Computed values

formula & space group & system & functional & workfunction [eV] \\
\hline
titanium zinc oxide (Ti3ZnO) & Cmcm, orthorhombic & (011)-oriented surface & r2SCAN & 3.76 \\
Zr-In-Pb compound Zr5InPb3 & P6_3/mcm, hexagonal & (11-22)-oriented surface & r2SCAN & 4.01 \\
zirconium niobium carbide (ZrNb5C4) & C2/m, monoclinic & (001)-oriented surface & r2SCAN & 3.24 \\
(11-1)-oriented ordered Ta2.5Nb0.5C2 surface & C2/m, monoclinic & - & PBEsol & 3.63 \\
Hf-Nb-Re compound HfNb2Re & Immm, orthorhombic & (114)-oriented surface & r2SCAN & 3.75 \\
(10-1)-oriented InSeTe2 surface & P2_1/m, monoclinic & - & r2SCAN+rVV10 & 5.44 \\
Ru-In compound RuIn2 & P4/mmm, tetragonal & (101)-oriented surface & r2SCAN & 4.18 \\
zirconium nitride (Zr5N2) & C2/c, monoclinic & (31-1)-oriented surface & PBEsol & 3.07 \\